Computed values

We ran HSE06 hybrid DFT on the (110) surface plane of CuRh$_5$ [C2/m, No. 12] (10.2-Å-thick slab) and found that its theoretical band gap is 0.00 eV.
We ran DFT-LDA on Sc$_4$S$_3$ [Cmmm, No. 65] and found that its density of states within about 0.4 eV of the Fermi level is 0.557 states/eV per atom.